According to optB88-vdW//rev-vdW-DF2, the reaction CoH(PF3)4* → Co(PF3)4* + H* on Co/Si-terminated CoSi(100) precovered with 6.4 Cl per nm² (1.56 nm² cell) (remark: the same calculation in rev-vdW-DF2 missed its lab check on clean surfaces' barriers) has an activation energy (E_a) relative to the adsorbed reactant state of 1.06 eV and an apparent activation energy relative to the gas-phase reactant of 0.32 eV.
According to r²SCAN+rVV10, the reaction Si-O + H2 → Si-H + H-O of one molecule with one Si-O bond in amorphous Si4O5N2 (at one 1.62 Å bond picked as typical, with the attacked Si bonded to 3 O and 1 N, and the leaving O to 2 Si at an angle of 124° to the bond, in the product) (remark: a learned potential made the glass; the attacked bond doesn't fully break) has an internuclear distance r between the attacked silicon and the leaving oxygen of 2.02 Å, a d(Si–H) between the attacked atom and the attacking atom from the molecule of 1.47 Å, a H–H separation between the attacking and transferring atoms of the molecule of 3.06 Å and an O(leaving)–H(transferred) distance of 0.98 Å.
At the DD-PBE0 on HSE06 geometries level, the complex formed by Be substituting for Ga and Al substituting for Ga in beta-Ga₂O₃ [C2/m] (charge 0, spin 1/2, on the Ga site with 4 O at a mean 1.84 Å and the Ga site with 6 O at a mean 2.00 Å, about C1 symmetry, nucleus: Ga with 6 O at 1.92 to 2.08 Å, 2.08 Å from the atom with the most spin, the lower in isotropic coupling's size of 2 such) (remark: the isotropic part lacks core polarization) shows an isotropic hyperfine parameter a(⁶⁹Ga) of -51.3 MHz and an axial hyperfine coupling constant b of ⁶⁹Ga (with A∥ = a + 2b) of -0.92 MHz.
At the r²SCAN with semicore states level, an O atom (bonded to 2 In and 2 Zn at 1.97 to 2.18 Å) in indium zinc oxide (amorphous, 2 In per 1 Zn) (quenched structure 6, no defects) (remark: such values missed their lab check; a learned potential made the glass) shows a C_Q(¹⁷O) of -2.40 MHz.
At the G0W0@ωB97X-D3(BJ)//ωB97X-D3(BJ) level, gaseous BF(NH2)2 (name: diaminofluoroborane) shows a binding energy of occupied level 7 counted down from the HOMO, degenerate levels counted once of 17.8 eV and a binding energy of occupied level 8 counted down from the HOMO, degenerate levels counted once of 18.8 eV.
According to PBEsol ΔSCF on r²SCAN+rVV10 geometries, a C atom (in C9H24HfN3; bonded to 3 H and C; one of 3 alike) of the adsorbed product of the step O-H* + Hf(NEtMe)4 → O-Hf(NEtMe)3* + HNEtMe on wurtzite ZnO(10-10) hydroxylated to 3.0 terminal and 3.0 bridging OH plus 3.0 adsorbed H₂O per nm² (adsorbate coverage of 0.75 per nm²) (remark: not checked against measurements; the product may have lower forms) has a C 1s XPS chemical shift with respect to C bonded to 3 H and one C in gaseous tetrakis(ethylmethylamido)hafnium of -1.05 eV.
At the HSE06-D3(BJ)//r²SCAN+rVV10 level, the reaction O-H* + O-Mg(C5H5)* → (O)2Mg* + CpH (later ligand exchange; following O-H* + MgCp2 → O-Mg(C5H5)* + CpH; the grafted Mg is bonded to two O and one OH of the surface) on hydroxylated monoclinic HfO2(-111), with 2.3 terminal OH and 2.3 bridging OH per nm² (1.31 nm² cell) shows an E_LUMO of the reacted slab vs. vacuum (any gas-phase product removed) of -1.57 eV.
At the rev-vdW-DF2 level, the reaction Pt(CH3)2(CO)2* → Pt(CH3)2(CO)* + CO* on Si-terminated PtSi(011) (axes b < a < c) precovered with 17.7 Pt per nm² (slab cell with a surface area of 1.58 nm²) (remark: this method missed its lab check on clean surfaces' barriers; an adsorbed state may be short-lived; it may split as it lands) shows an activation energy (E_a) relative to the adsorbed reactant state of 0.10 eV.
At the r²SCAN molecular dynamics level, one impact of a neutral 25 eV Ar atom on initially bare TiN(100), after adding 8.4 O per nm² (incidence ⊥ surface, O 1.91 Å off the incident axis at height 0.2 Å, N 0.89 Å off it at depth 2.0 Å, slab T = 0 K, depth from the top host atom (+ below, − above)) (remark: one trajectory, not a mean) shows an instantaneous separation r between the projectile and its nearest neighbour at 1.2 fs of 3.32 Å, an instantaneous separation r between the projectile and its nearest neighbour at 7.1 fs of 2.82 Å, an instantaneous separation r between the projectile and its nearest neighbour at 13 fs of 2.40 Å, an instantaneous separation r between the projectile and its nearest neighbour at 19 fs of 2.14 Å, an instantaneous separation r between the projectile and its nearest neighbour at 25 fs of 2.15 Å and an instantaneous separation r between the projectile and its nearest neighbour at 31.2 fs of 2.04 Å.
At the r²SCAN with semicore states level, an In atom (bonded to 6 O at 2.14 to 2.39 Å) in amorphous In-Ga-Zn oxide (In:Ga:Zn = 10:1:1) (defect-free, quenched sample 5) (remark: such values missed their lab check, which had only other elements; a learned potential made the glass) shows a C_Q(¹¹⁵In) of -131 MHz.
At the HSE06-D3(BJ)//r²SCAN+rVV10 level, the reaction O-W(NtBu)2(NMe2)* + H2O + H2O → O-W(NtBu)2(OH)* + HNMe2 + H2O (co-reactant's ligand exchange; following O-H* + W(NtBu)2(NMe2)2 → O-W(NtBu)2(NMe2)* + HNMe2; the grafted W is bonded to one O of the surface) on hydroxylated α-cristobalite SiO₂(101) (single silanols, 4.9 OH/nm²) (A_cell = 1.63 nm²) (remark: not checked against measurements) shows a coadsorption energy of both molecules in the pre-reaction state, negative when bound of -0.54 eV, a net energy change from isolated reactants to isolated products of 0.17 eV, a net energy change from isolated reactants to isolated products at the most favorable site examined of 0.02 eV, an E(adsorbed products before desorption) − E(separated reactants) of -1.23 eV and a combined desorption energy of both gaseous products of 1.40 eV.
At the G0W0@ωB97X-D3(BJ)//ωB97X-D3(BJ) level, gaseous FeBr2 (name: iron dibromide) (remark: not checked against measurements) shows a binding energy of occupied level 1 counted down from the HOMO, degenerate levels counted once of 10.5 eV, a binding energy of occupied level 2 counted down from the HOMO, degenerate levels counted once of 10.7 eV, a binding energy of occupied level 3 counted down from the HOMO, degenerate levels counted once of 11.0 eV, a binding energy of occupied level 4 counted down from the HOMO, degenerate levels counted once of 11.2 eV, a binding energy of occupied level 5 counted down from the HOMO, degenerate levels counted once of 11.3 eV and a binding energy of occupied level 6 counted down from the HOMO, degenerate levels counted once of 11.8 eV.
At the TASK on r²SCAN geometries level, MgZnO2 (Pmc21) with W on 6.25% of the Zn sites (1.3×10²¹ cm⁻³) (ordered alloy, periodic array of neutral dopants, at the undoped r2SCAN lattice, site symmetry 1, no spin-orbit coupling) (remark: not checked against measurements; another form is close in energy, and other methods may prefer it) shows a theoretical mean energy of the lowest majority-spin W d level in the gap above the valence band edge of 1.95 eV, a theoretical bottom of the lowest majority-spin W d level in the gap (above the valence band edge) of 1.82 eV, a theoretical top of the lowest in-gap W d level in the majority-spin channel, above the VBM of 2.08 eV, a filling of the lowest in-gap W d level (majority spin) of 100 % and a share on W of the lowest majority-spin W d level in the gap of 57 %.
According to r²SCAN+rVV10, a C atom (in C5H4; bonded to H and 2 C, and to 2 W of the surface; one of 2 alike) of the adsorbed product of the step C5H5* → C5H4* + H* (earlier: Cp is adsorbed alone) on clean W(110) surface (adsorbate coverage of 0.88 per nm²) (remark: the product may have lower forms) has a C–H bond length of 1.12 Å, a shortest C–C bond length of 1.44 Å, a longest C-C bond distance of 1.45 Å, a minimum C–W bond distance to the substrate of 2.30 Å, a distance from C to the farthest surface W atom bonded to it of 2.44 Å and a vertical distance above the highest heavy atom of the adsorbate-free surface of 2.0 Å.
According to r2SCAN meta-GGA, an excess nitrogen atom in a-W₂C (averaged over the simulated samples) (remark: not checked against measurements; a most stable site has a host atom moved to another place, and a lower one may have been missed; a learned potential made the glass) has a zero-point vibrational energy correction to the dissolution energy at the most favourable site, with respect to N₂ gas of 0.03 eV.
At the LAK on r²SCAN geometries level, an O atom (bonded to 2 Ga and 1 Zn; 3.24 Å from the defect) at an O vacancy (charge +2; the missing O was bonded to 2 Ga and 2 Zn; nearest metals Ga at 1.9 Å, Zn at 2.2 Å, Zn at 2.3 Å, Ga at 3.3 Å and Zn at 3.6 Å) in gallium zinc oxide (amorphous, 1 Ga per 1 Zn) (remark: such values missed their lab check; a learned potential made the glass; includes a lasting rearrangement of the glass) shows a C_Q(¹⁷O) of 5.05 MHz.
At the ωB97M(2) with measured sublimation enthalpies level, the reaction Ir(MeCp)(chd)(g) + 6 NH3(g) → Ir(s) + C6H6(g) + 6 HCN(g) + 21/2 H2(g) (chd: 1,3-cyclohexadiene) (remark: the same calculation in ωB97M-V missed its lab check) shows a reaction enthalpy at 298 K of 10.74 eV.
At the HISS level, Co substituting for Ti in rutile TiO₂ (total magnetic moment 4 μB for q = -1 and 3 μB for q = -2) (remark: the spin is unsure; depends on the cell's size; such barriers missed their lab check, and real ones can be far lower) shows a classical activation energy for electron capture at charge -1, from the CC diagram of 0.88 eV and a nonradiative electron capture barrier in the Marcus approximation, charge state -1 before capture of 0.75 eV.
At the r²SCAN+rVV10 level, the reaction Zr* + 4 F* + 3 H(Me2amd)(g) → Zr vacancy + ZrF(Me2amd)3(g) + 3 HF(g) (Me2amd = N,N'-dimethylacetamidinate) at a top Zr atom (originally bonded to 6 F) on β-ZrF4(-111) (1.80 nm² cell) (remark: this method missed its lab check on which materials etch) shows an energy of the overall reaction per atom removed of 4.16 eV.
At the r²SCAN on HSE06 geometries level, the complex formed by vanadium substituting for Si and Ga substituting for Si in 4H-SiC (4H polytype, charge -1, spin 1/2, on the hexagonal site of Si and the quasi-cubic site of Si, about Cs symmetry, nucleus: V with 4 C at 1.92 to 1.98 Å, part of the defect and with the most spin) (remark: not checked against measurements) shows a ⁵¹V quadrupolar coupling constant of -4.70 MHz.
At the PBEsol on rescaled r²SCAN geometries level, C trapped at a vacancy of Si in NiSi₂ [Fm-3m] (C with 4 Si neighbors, one Ni vacates its site to form the antisite Ni_Si) (remark: not checked against measurements) shows a vacancy trapping energy of interstitial carbon neglecting zero-point energy (positive when trapping is favorable) of 0.96 eV and a zero-point-corrected vacancy binding energy E_bind of interstitial C (ZPE from r2SCAN, positive when binding is favorable) of 0.97 eV.
According to G0W0@ωB97X-D3(BJ)//ωB97X-D3(BJ), gaseous OSiMe3 (name: trimethylsiloxyl radical) (remark: not checked against measurements) has a binding energy of occupied level 7 counted down from the HOMO, degenerate levels counted once of 13.1 eV, a binding energy of occupied level 8 counted down from the HOMO, degenerate levels counted once of 13.8 eV, a binding energy of occupied level 9 counted down from the HOMO, degenerate levels counted once of 13.9 eV, a binding energy of occupied level 10 counted down from the HOMO, degenerate levels counted once of 14.2 eV, a binding energy of occupied level 11 counted down from the HOMO, degenerate levels counted once of 14.5 eV and a binding energy of occupied level 12 counted down from the HOMO, degenerate levels counted once of 14.8 eV.
At the ωB97X-D3(BJ) level, the gas-phase ligand-exchange TS for WBr₅ + BCl₃ → WBr₄Cl + BBrCl₂ (doublet PES, step 2 of 2) shows a modulus of the imaginary frequency ω‡ of 122 cm^-1, a Hirshfeld charge of the first reactant fragment of 0.09 e and a net unpaired spin population on the atoms from the first reactant of 0.93.
At the r²SCAN+rVV10 level, one Ta atom on free-standing monolayer 1H-MoS2 with one S vacancy in the upper face, at 2% biaxial tension (at the transition state for passing through) shows a signed height from the midplane of the layer, positive above of 0.58 Å, a Bader charge of Ta of 1.32 e, a Hirshfeld spin moment of Ta of 0.07 μB, a total magnetisation of 1 μB, a shortest Ta–S interatomic distance of 2.39 Å and a shortest Ta–Mo interatomic distance of 2.46 Å.